When interstitial O in a stack of monoclinic HfO2(001) sandwiched between TiN(111) electrodes (1.3 Å from the electrode's outer plane at interface 2, 6.3×10¹³ per cm²) is calculated with LAK (remark: one site in one model; unstable Bader basins), the defect-induced gain in Bader electrons of the electrode is -0.73 and the net Bader charge of the O atom is -1.44 e.